## GeSi11 (P31m), Sb substituting for Si (site 5 of 5), 1 in 66
DFT (PBEsol) results
ΔE_sub: 0.85 eV

## Ba1 Bi1 Cu1 (P6_3/mmc, #194), Sn_Bi, sublattice concentration 1/8
PBEsol+D3(BJ) results
remark: doubtful: it includes the strain energy of another functional's geometry
ΔE_sub: 0.48 eV

## Al2 Ga3 In1 N6 (P31m, #157), P_N (next to 1 Al and 3 Ga), sublattice concentration 1/18
PBEsol+D3 results
remark: doubtful: it includes the strain energy of another functional's geometry
ΔE_sub: 2.73 eV

## O6 Pt1 Sr3 Zn1 (R-3c, #167), Mg_Zn, sublattice concentration 1/4
r2SCAN meta-GGA results
ΔE_sub: -2.73 eV

## B2 PdCu (Pm-3m, #221), Ta_Cu, sublattice concentration 1/16
HSE06 hybrid DFT results
ΔE_sub: -2.38 eV

## CuGa2AsSe2 (I-4m2), Ge substituting for As, 1 in 9
DFT-LDA results
ΔE_sub: 0.76 eV

## Rh3NiZn4 (P4/mmm), Ir substituting for Rh (8-fold site), 1 in 12
r2SCAN+SOC results
ΔE_sub: 0.52 eV

## Ni2 Si2 Zr1 (I4/mmm, #139), Au_Ni, sublattice concentration 1/10
SevenNet-l3i5 (machine-learned potential) results
ΔE_sub: 1.59 eV

## γ-TeO2 (P212121), Y substituting for Te, 1 in 8
r2SCAN+rVV10 results
remark: doubtful: it includes the strain energy of another functional's geometry
ΔE_sub: -5.92 eV

## TiMoAlN (P63mc), V substituting for Mo, 1 in 8
mBEEF results
remark: doubtful: it includes the strain energy of another functional's geometry
ΔE_sub: -1.30 eV

## Mo1 Ru2 Si3 Zr3 (Cm, #8), Hf_Zr (site 1 of 2), sublattice concentration 1/9
DFT (PBEsol) results
ΔE_sub: 0.05 eV

## Pd3 V1 (Pm-3m, #221), Bi_V, sublattice concentration 1/8
r2SCAN meta-GGA results
remark: not the ground state; doubtful
ΔE_sub: -0.17 eV

## Hf2MoPtSi2 (Pmc21), Sn substituting for Si (site 1 of 2), 1 in 8
r2SCAN+SOC results
remark: doubtful: it includes the strain energy of another functional's geometry
ΔE_sub: 1.60 eV

## Ba1 Cu8 P4 (P-1, #2), Au_Cu (11-fold site), sublattice concentration 1/16
MACE-MPA-0 (machine-learned potential) results
ΔE_sub: 0.46 eV

## Fe3O4 (I41/amd), Ir substituting for Fe (6-fold site), 1 in 12
BLYP results
remark: doubtful: it includes the strain energy of another functional's geometry
ΔE_sub: 1.42 eV

## Ge1 Mg1 O6 Sc2 (R3, #146), Zr_Sc (site 1 of 2), sublattice concentration 1/14
r2SCAN meta-GGA results
ΔE_sub: 2.43 eV